With r²SCAN+rVV10, we obtain for the reaction Ru(tmm)(CO)3 → Ru(tmm)(CO)2* + CO* (Ru(tmm)(CO)3 = tricarbonyl(trimethylenemethane)ruthenium) at a full inhibitor layer of butanethiol (bound by BuSH → C4H9S* + ½ H2; 5.9 per nm²) on bare (100) face of copper (1.01 nm² cell) (remark: a surface atom is drawn up, over an unknown barrier; an unconfirmed saddle) a Bader charge on the reacting Cu atom in the transition state of 0.56 e, a Bader charge on the reacting Ru atom in the transition state of 0.71 e and a Bader charge on the reacting C atom in the transition state of 0.89 e.